First-principles data

r2SCAN+rVV10 run on CO2 in R-3m, #166 finished: G = 6 GPa, modulus of elasticity in tension = 16 GPa; vs experiment: CO2 (solid, Pa-3): Young's modulus 13.12 GPa (80 K)
r2SCAN+rVV10 run on NaBiMo2O8(112) in I-4, #82 finished: specific surface energy = 0.57 J m⁻²